* m-LaVO$_{4}$, In dopant on a vanadium site, 1 in 4: DFT-PBEsol substitution energy E$_{sub}$ 8.87 eV
* MoAl5 (C2/c), Fe substituting for Al (next to 9 Al and 3 Mo), 1 in 30: DFT-HSE06 mean density of states in a window of roughly ±0.4 eV centred on E$_{F}$ 0.152 states/eV per atom, degree of spin polarisation around E$_{F}$ -4.81 %, net spin magnetic moment per cell 2.969 μ_B, maximum local spin moment 2.894 μ_B
* Cd$_{5}$HgTe$_{6}$ (R3), neutral Cd monovacancy (site 2 of 3), 24-atom cell: DFT-r2SCAN (remark: doubtful: the moment doesn't fit the electron count, so bands are partly filled on this k-mesh) computed largest gap near E$_{F}$ 0.844 eV, computed electronic gap between occupied and empty levels 0.000 eV
* K$_{2}$HgTe$_{2}$ (Ibam), Se dopant on a Te site, 1 in 12: SevenNet-0 (machine-learned potential) substitution energy E$_{sub}$ -0.18 eV
* Sc$_{2}$InAl$_{2}$N$_{5}$ (Imm2), (010) surface plane, 6.6 Å film: DFT-HSE06 computed direct band gap 2.700 eV
* ordered Hf$_{0.75}$Ti$_{0.25}$Ir$_{3}$ (P4/mmm), neutral interstitial C atom, 32-atom cell: DFT-r2SCAN mean density of states in a window of roughly ±0.4 eV centred on E$_{F}$ 0.526 states/eV per atom
* Ag$_{7}$Cu (Cmmm): DFT-PBEsol bulk modulus 123 GPa
* CdCo$_{2}$F$_{6}$ (P$\bar{3}$1m), (10$\bar{1}$0) surface plane, 4.5 Å film: r2SCAN+rVV10 valence band maximum below the vacuum level 5.64 eV
* AuCu$_{3}$Al$_{2}$ (I4$_{1}$/amd): BEEF-vdW (remark: doubtful: it includes the strain energy of another functional's geometry) ΔE$_{f}$ -0.19 eV atom⁻¹
* Cs2LiIrBr6 (P-3m1), Se substituting for Br, 1 in 18: DFT-PBEsol net spin magnetic moment per cell 1 μ_B, maximum local spin moment 0.345 μ_B
* LiBa$_{2}$PtO$_{6}$ (Fm$\bar{3}$m), neutral Li monovacancy, 40-atom cell: r2SCAN-L mean density of states in a window of roughly ±0.4 eV centred on E$_{F}$ 0.805 states/eV per atom
* MgO (Fm$\bar{3}$m): LAK onset of the high-absorption region (α ≥ 10/μm) 6.622 eV, spectral reflectance at 589 nm 6.306 %, RI at 589 nm 1.671, imaginary part of the refractive index at 589 nm 0.000, RI at 193 nm 1.921, imaginary part of the refractive index at 193 nm 0.127; vs observed: refractive index 1.7366 (at 589 nm, isotropic)